DFT-HSE06 run on SnP (C2/m, no. 12) finished: calculated E_gap = 0.80 eV
sX-LDA run on H (P6₃/mmc, no. 194), P = 4 GPa finished: calculated E_gap = 7.11 eV [observed: H2 (solid, P63/mmc) at ambient pressure: band gap = 15.0 eV (solid molecular hydrogen)]
DFT-HSE06 run on SrCu₂O₃ (Cmmm, no. 65), P = 10 GPa finished: calculated E_gap = 0.00 eV
evGW@r2SCAN run on CdGa₄P₄Se (R3m, no. 160) finished: calculated E_gap = 2.46 eV
HISS+SOC run on Ga₃AlAsP₃ (Pmm2, no. 25) finished: calculated E_gap = 2.27 eV
mBJ run on SrPbSe₂ (R3̄m, no. 166) finished: calculated E_gap = 2.26 eV
PBEsol+U run on SrZn₂O₃ (Immm, no. 71) finished: calculated E_gap = 1.81 eV
DFT-HSE06 run on Ba2PdO4 (Cmmm) finished: calculated E_gap = 1.73 eV
WC run on Ca₆GeO₈ (Fm3̄m, no. 225) finished: calculated E_gap = 2.72 eV
DFT-HSE06 run on CuAlSnSe₄ (I4̄, no. 82), biaxial ε∥ = +2%, (001) plane finished: calculated E_gap = 1.84 eV [observed: unstrained CuAlSnSe4 (tetragonal): band gap = 1.9 eV]
r2SCAN0 run on CdSiP2 (I-42d) finished: calculated E_gap = 2.80 eV [observed: band gap = 2.2 eV (chalcopyrite, 298 K)]
HSEsol run on Ti₈Fe₃Ni (P422, no. 89), in the unit cell of Zr₈Fe₃Ni finished: calculated E_gap = 0.00 eV
DFT-r2SCAN run on AgLaZnIn2 (I-4m2) finished: calculated E_gap = 0.00 eV
r2SCANh run on wurtzite CdSe, [11̄00], [0001] shear strain component = +2.25% finished: calculated E_gap = 1.61 eV [observed: unstrained CdSe (wurtzite, P63mc): band gap = 1.73 eV]
DFT-HSE06 run on oxide argyrodite Li₆PO₅Br finished: calculated E_gap = 6.97 eV
DFT-HSE06 run on rhombohedral LaFeO3 (R-3c) (remark: doubtful) finished: calculated E_gap = 1.93 eV
HLE16 run on SrB2PtO6 (R-3), at 4 GPa finished: calculated E_gap = 2.25 eV
DFT-HSE06 run on BeHgS₂ (Pmc2₁, no. 26) finished: calculated E_gap = 2.16 eV
DFT-HSE06 run on AgZn₂InSe₄ (I4̄2m, no. 121), biaxial ε∥ = -4.5%, (001) plane finished: calculated E_gap = 1.37 eV
DFT-HSE06 run on Sc₃InN₄ (Pmmn, no. 59) finished: calculated E_gap = 1.62 eV
DFT-HSE06 run on ScN (P6̄m2, no. 187) finished: calculated E_gap = 0.89 eV [observed: ScN (Fm-3m): band gap = 0.9 eV]
DFT-HSE06 run on HgSc2Se2Te2 (C2), +1.5% biaxial strain in the (001) plane finished: calculated E_gap = 1.79 eV
RS-DDH run on fergusonite LuNbO₄ (C2/c, no. 15) finished: calculated E_gap = 5.81 eV
PBE0 run on lithium niobate-type ZnGeO₃ finished: calculated E_gap = 4.41 eV
evGW0@r2SCAN run on BeAg₂SnSe₄ (I4̄, no. 82) finished: calculated E_gap = 1.40 eV
DD-RSH-CAM run on TlO3Br (R3m) finished: calculated E_gap = 6.10 eV
mBEEF run on InBN₂ (P4̄m2, no. 115) finished: calculated E_gap = 1.14 eV
DFT-PBEsol run on NaScPoTe (R3̄m, no. 166) finished: calculated E_gap = 0.38 eV
DFT-r2SCAN run on Ga₂AlP₂As (I4̄m2, no. 119), biaxial ε∥ = -1.5%, (001) plane finished: calculated E_gap = 1.60 eV
MS-B86bl run on Ti₂GaN (P6₃/mmc, no. 194) finished: calculated E_gap = 0.00 eV
DFT-HSE06 run on Cu₃TaS₂Te₂ (Cmm2, no. 35) finished: calculated E_gap = 1.95 eV
ωB97X run on Ba2LaTaO6 (C2/m) finished: calculated E_gap = 10.22 eV